Computed values

## NH2 adsorbed on amorphous SiO2 with 4.1 Si-CH3 per nm², coverage 0.69 per nm², intact
rev-vdW-DF2//r2SCAN+rVV10 results
remark: not checked against measurements; one small patch, and a learned potential made the glass
electronic adsorption energy ΔE_ads, exothermic negative: -0.35 eV

## an extra Ru atom in amorphous HfSiO4, Fermi level at mid-gap
r2SCAN+rVV10 on r2SCAN geometries results
remark: not checked against measurements; a learned potential made the glass
stable charge state q: 2 e

## surface Si vacancy on Si-terminated TiSi2(111) (C54 structure), top atoms shifted to the lowest form found in the cut's own cell, with a the shortest axis and c the longest
r2SCAN + transition-state theory with r2SCAN vibrations results
remark: this method missed its lab check on pure metals' adatoms; its lowest form is 2 × Si vacancy plus Si adatom; a lower path may exist; a lower form of the defect may exist; the path runs obliquely to this direction
lg D_defect (D in cm²/s, 300 °C, ⊥ [-110]): -9.9
log10 of the surface-layer thickness–diffusivity product for mass transport (δD, cm^3 s^-1), 100 °C, across [-110], at exact stoichiometry: -29.2
log10 of the surface-layer thickness–diffusivity product for mass transport (δD, cm^3 s^-1), 300 °C, across [-110], at exact stoichiometry: -22.3
log10 of the surface-layer thickness–diffusivity product for mass transport (δD, cm^3 s^-1), 400 °C, across [-110], at exact stoichiometry: -20.3

## amorphous mixed oxide of indium, gallium and zinc in the atomic proportions 5:1:6, Zn atom (bonded to 4 O; 3.81 Å from the defect) at an O vacancy holding one H (charge +1; as H on metal; the missing O was bonded to 2 In and 2 Zn; nearest metals Zn at 2.0 Å, In at 2.3 Å, Zn at 2.4 Å, In at 2.5 Å and Zn at 2.9 Å)
r²SCAN results
remark: not checked against measurements; a learned potential made the glass; without the cell's charged background, about 0.2 eV higher per unit of positive charge; with the core hole its sign may differ
ΔEB(Zn 1s, initial state) with respect to the pristine-film Zn average: 0.12 eV
ΔEB(Zn 1s, initial state) with respect to the same site in the defect-free cell: 0.07 eV